Calculated properties

Task: estimate the HSEsol result for rhombohedral Pb1 Se1 Sn1 Te1 (space group R3m, no. 160).
Answer: net magnetization 0.00 μB per atom

Q: What does DD-r²SCANH with spin-orbit coupling give for monoclinic Ba16 N8 O24 P7 Sb1 (space group Cm, no. 8)?
A: The calculated bandgap is 5.53 eV.